{"compound": "CrFeRh", "space_group": "I4mm, No. 107", "method": "r²SCAN+SOC", "magnetic anisotropy energy density [MJ/m³]": -1.90, "MAE [meV per magnetic atom]": -0.24}
{"compound": "Ca2Pt6GaB", "space_group": "R-3m", "method": "r2SCAN meta-GGA", "density of states at the Fermi energy including spin-orbit interaction [per eV per atom]": 0.40}
{"compound": "F6KSiTl", "space_group": "P312, No. 149", "method": "HSE06 hybrid DFT", "theoretical minimum direct band gap [eV]": 6.74, "theoretical E_g^SOC [eV]": 6.42, "theoretical direct gap E_g,dir with spin-orbit coupling included [eV]": 6.42}
{"compound": "Cr3FePd12", "space_group": "P4/mmm, No. 123", "method": "r2SCAN meta-GGA", "D(E_F) [per eV per atom]": 1.19}
{"compound": "C6H9KO8", "space_group": "P21", "method": "r²SCAN+rVV10", "shear modulus [GPa]": 10.4, "tensile modulus [GPa]": 28.2, "Poisson coefficient": 0.35, "theoretical density [g/cm^3]": 1.96, "bulk modulus [GPa]": 30.6, "elastic anisotropy (universal index)": 3.8}
{"compound": "AsMnO2", "space_group": "P-1, No. 2", "method": "r²SCAN+U", "Mn 3d contribution to N(E_F) in states per eV per Mn atom": 0.38, "As 4s contribution to N(E_F) in states per eV per As atom": 0.050, "As 4p contribution to N(E_F) in states per eV per As atom": 0.39, "O 2p contribution to N(E_F) in states per eV per O atom": 0.13}
{"compound": "AsBiMnO5", "space_group": "P-1, No. 2", "method": "r²SCAN+U shifted to the HSE06 gap", "n(589 nm, E nearly ⊥ ac)": 2.02, "refractive index at 589 nm at 36° to the c axis": 2.05, "589 nm refractive index along an indicatrix axis inclined at 43° to a": 2.09}
{"compound": "Cu5InPd6", "space_group": "Cmmm, No. 65", "method": "r2SCAN meta-GGA", "palladium 4d occupation number per atom": 9.5, "E_F-referenced center of mass of the occupied Pd 4d partial DOS [eV]": -2.80, "copper 3d occupation number per atom": 9.8, "E_F-referenced center of mass of the occupied Cu 3d partial DOS [eV]": -2.11, "indium 5s occupation number per atom": 1.1, "E_F-referenced center of mass of the occupied In 5s partial DOS [eV]": -6.46}